DFT results

With r²SCAN, we obtain for one impact of a neutral 25 eV Ar atom on Si(100)-(2×1), with one H on each dimer atom, after adding 5.1 HF per nm² (normal incidence aimed 1.55 Å from F and 1.44 Å from Si, these being 0.4 Å above and 0.5 Å below the top respectively, slab at 0 K, at F_max on the projectile) (remark: not checked against measurements; one trajectory, not a mean) a potential energy with respect to the substrate at rest and the projectile at infinite separation of 4.23 eV.